Calculated properties

ωB97M-V//ωB97X-D3(BJ) run on the gas-phase dissociative electron attachment e⁻ + Rh(EtCp)(C2H4)2 → Rh(EtCp)(C2H4)⁻ + C2H4 (remark: not checked against measurements) finished: minimum energy thermochemically required for the reaction at 0 K = 0.56 eV